{"formula": "(101)-oriented alpha-cristobalite SiO2 with 4.9 Q3 Si-OH surface sites per nm²", "case": "band of the antisymmetric C-H stretch of CH3 bonded to N (mixed with the symmetric C-H stretch of CH3 bonded to C; 2 modes per cell) at the reacting site before the step O-Hf(NEtMe)(OH)2* + H2O → O-Hf(OH)3* + HNEtMe (earlier: Hf(NEtMe)4 binds at O-H and loses NEtMe as HNEtMe, then H2O replaces the grafted group's NEtMe with OH, releasing HNEtMe (twice)), supercell cross-section 1.6 nm²", "xc": "PBEsol", "remark": "such values missed their lab check in r2SCAN+rVV10", "harmonic vibrational frequency (intensity-weighted average) [cm^-1]": 2965}
{"formula": "bare Rh(111)", "case": "band of the wag of CH2 bonded to C and two Rh (one mode per cell) at the reacting site before the step Et* + H* → C2H6 (earlier: C2H6 dissociates at a bond to H), 1.0 nm² cell", "xc": "r2SCAN+rVV10", "remark": "such values missed their lab check in r2SCAN+rVV10", "harm. freq. [cm^-1]": 1225, "harmonic freq. (deuterated, H → D) [cm^-1]": 982}
{"formula": "(-111)-oriented monoclinic HfO2 with a bare surface", "case": "band of the antisymmetric Hf-O stretch of O bonded to three Hf (mixed with the skeletal bend at Hf bonded to seven O; one mode per cell) at the reacting site before the step HfCl3* → HfCl2* + Cl* (earlier: HfCl4 dissociates at its bond to Cl), supercell cross-section 1.3 nm²", "xc": "r2SCAN+rVV10", "remark": "such values missed their lab check in r2SCAN+rVV10", "harm. freq. [cm^-1]": 704}
{"formula": "Si(100)-(2×1):H with one H bonded to each Si of every dimer", "case": "band of the skeletal bend at C bonded to three C and N (mixed with the motion of the slab's own bonds; the lower in wavenumber of 2 such; 3 modes per cell) at the reacting site after the step Si-H* + Mo(NtBu)2(NMe2)2 → Si-Mo(NtBu)2(NMe2)* + HNMe2, supercell cross-section 1.2 nm²", "xc": "rev-vdW-DF2", "remark": "the product may have lower forms", "harmonic vibrational frequency (intensity-weighted average) [cm^-1]": 359}
{"formula": "surface-hydroxylated α-Al2O3(0001) with bridge-bonded OH at an areal density of 15.3 nm⁻²", "case": "band of the torsion of CH3 bonded to Si (mixed with the skeletal bend at OH bonded to two Al; skeletal bend at Al bonded to six O; 4 modes per cell) at the reacting site before the step O-SiMe3* + AlMe3 → O-AlMe2* + SiMe4 (earlier: SiMe3(NMe2) binds at O-H and loses NMe2 as HNMe2), supercell cross-section 1.4 nm²", "xc": "r2SCAN+rVV10", "remark": "such values missed their lab check in r2SCAN+rVV10; less sure, as it couples to atoms that were held", "harmonic vibrational frequency (intensity-weighted average) [cm^-1]": 344, "harmonic freq. (deuterated, H → D) [cm^-1]": 300}
{"formula": "clean Mo(110)", "case": "loss peak (mostly the symmetric stretch of H bonded to Mo and Si) in the infrared difference spectrum (after less before, reacting groups only, field normal to the surface, 20 cm-1 line width) of the step Cl* + SiH3* → SiH3Cl (earlier: SiH3Cl dissociates at its bond to Cl), supercell cross-section 1.1 nm²", "xc": "r2SCAN+rVV10", "remark": "such values missed their lab check in r2SCAN+rVV10; the product may have lower forms", "harm. freq. [cm^-1]": 1527}
{"formula": "diamond-cubic Ge", "sg": "Fd-3m", "case": "pair made of aluminum on a lattice site and bismuth on a lattice site, at the measured lattice, charge 0, C3v symmetry, local vibrational mode: the highest of 2, 2-fold degenerate", "xc": "PBEsol", "ω_harm (64-site cell, 1 k-point) [cm^-1]": 394}
{"formula": "bare Ru(0001)", "case": "band of the bend of CH bonded to two C and Ru (the 6th highest in wavenumber of 6 such; 3 modes per cell) at the reacting site before the step C5H5* → C5H4* + H* (earlier: Cp is adsorbed alone), 1.0 nm² cell", "xc": "rev-vdW-DF2", "remark": "such values missed their lab check in r2SCAN+rVV10", "harmonic vibrational frequency (intensity-weighted average) [cm^-1]": 735}
{"formula": "zinc-blende GaAs", "sg": "F-43m", "case": "pair made of an arsenic-on-gallium antisite defect and substitutional carbon on the arsenic site, charge +1, C3v symmetry, local vibrational mode: the 2nd highest of 2, mainly a stretch of As-C", "xc": "RPBE at r2SCAN's lattice", "ω_harm (64-site cell, 1 k-point) [cm^-1]": 493}
{"formula": "wurtzite GaN", "sg": "P63mc", "case": "B on Ga's site next to In on Ga's site, charge +1, C1 symmetry, local vibrational mode: the 2nd highest of 9", "xc": "HSE06 at r2SCAN's lattice", "harm. freq. [cm^-1]": 939}
{"formula": "hexagonal La2O3", "case": "pair made of substitutional hafnium on the lanthanum site and an oxygen self-interstitial, charge +1, at a 6-fold site of O, C1 symmetry, further mode above the host's phonon bands: the only one, largest on an O with 1 Hf, 3 La and 5 O as neighbours", "xc": "r2SCAN", "harm. freq. [cm^-1]": 630}